S substituting for Si at the Σ11 (113)[1-10] symmetric tilt grain boundary in fluorite CoSi2, most stable site, one solute atom per 0.94 nm² by r2SCAN -> distance from the S solute to the nearest Co atom 2.15 Å, distance from the S solute to the nearest Si atom 2.17 Å, Q_Bader(S solute) -1.05 e, volume of the Voronoi polyhedron around the S solute 13.4 Å³